amorphous oxide of In and Zn in the atomic ratio 5:1, metal with a share of the trapped electrons at interstitial H (charge -1; with two electrons trapped on metals) by HSE06 on r²SCAN geometries (remark: such values missed their lab check, which had only other elements; a learned potential made the glass; most sites may ionize in a larger cell; some sites aren't minima in HSE06; most sites include a lasting rearrangement of the glass; most sites are probably less stable than at charge +1) => average magnitude of C_Q = e²qQ/h for ¹¹⁵In over the 14 sites with In–O coordination number 5 251 MHz
amorphous 2:1:3 indium-gallium-zinc oxide, nearest metal to an H on metal at an O vacancy holding two H (charge 0) by r²SCAN (remark: such values missed their lab check, which had only other elements; a learned potential made the glass) => mean magnitude of the ¹¹⁵In quadrupolar coupling constant C_Q over 7 sites where that atom is In 235 MHz, minimum magnitude of the ¹¹⁵In quadrupolar coupling constant C_Q over 7 In sites 115 MHz, maximum magnitude of the ¹¹⁵In quadrupolar coupling constant C_Q over 7 In sites 459 MHz, 1σ spread in the magnitude of C_Q(¹¹⁵In) across 7 In sites 114 MHz, ⟨abs(C_Q)⟩ of ¹¹⁵In over 3 sites bonded to 4 O and 1 H 319 MHz, ⟨abs(C_Q)⟩ of ¹¹⁵In over 4 sites bonded to 5 O and 1 H 173 MHz